Calculated properties

DFT-PBE gives Ta3Ge2Si4 in C2 a separation of the closest pair of atoms of 2.563 Å.